ordered Mg$_{0.2}$Zn$_{0.8}$S$_{0.8}$Te$_{0.2}$(11$\bar{2}$0) surface [R3m, rhombohedral], thickness t = 7.9 Å by PBEsol => electron affinity 3.5 eV
tungsten(IV) telluride, Se$_{\mathrm{Te}}$ center in a sheet, 12.5% Se substitution by HISS+SOC (remark: doubtful) => electron affinity 3.6 eV
CsBeF$_{3}$(001) surface [P2$_{1}$2$_{1}$2$_{1}$, orthorhombic], thickness t = 12.9 Å by r²SCAN => electron affinity 0.3 eV
Ba$_{4}$P$_{2}$O(110) surface [Cmce, orthorhombic], thickness t = 13.0 Å by HSE06 => electron affinity 1.2 eV
antifluorite dilithium sulfide(110) surface [Fm$\bar{3}$m, cubic], thickness t = 10.1 Å by r²SCAN => electron affinity 1.7 eV
AlB2P2As [C2], (100) surface, 5.1 Å film by vdW-DF3-opt1 => electron affinity 5.0 eV
InAl$_{2}$NAs$_{2}$, (11-20) film, thickness ≈ 8 Å, indices referred to the ordered cell, Sb substituted for the outermost As by HSE06 => electron affinity 3.9 eV
Rb$_{2}$TiCl$_{4}$Br$_{2}$(100) surface [I4/mmm, tetragonal], thickness t = 10.7 Å by HSE06 => electron affinity 4.4 eV
BiIn3S6 [P21/m], (010) surface, 7.7 Å film by LDA => electron affinity 5.0 eV
HfS$_{2}$Cl$_{2}$ [C2/m, monoclinic], sheet, N = 2 layers by rev-vdW-DF2 => electron affinity 4.5 eV
ordered Mg$_{0.5}$Cd$_{0.5}$O(010) surface [Pmmn, orthorhombic], thickness t = 6.7 Å by MS0 => electron affinity 3.3 eV
tetragonal thallium monosulfide(100) surface [I4/mcm, tetragonal], thickness t = 3.8 Å by PBEsol => electron affinity 4.5 eV
ordered Ge$_{0.5}$Si$_{0.5}$C(100) surface [Ama2, orthorhombic], thickness t = 7.9 Å by HSE06 => electron affinity 4.6 eV
ordered ZrS$_{1.5}$Se$_{0.5}$ [Pmn2$_{1}$, orthorhombic], sheet, N = 4 layers by mBEEF (remark: doubtful) => electron affinity 5.5 eV
cesium tribromocuprate(II) [I4/mmm, tetragonal], (100) face, thickness t = 7.3 Å by LDA => electron affinity 5.9 eV
Ge5Te6 [C2/m], (110) surface, 11.6 Å film by HSE06 (remark: doubtful: this k-mesh is coarse for a metal) => electron affinity 4.4 eV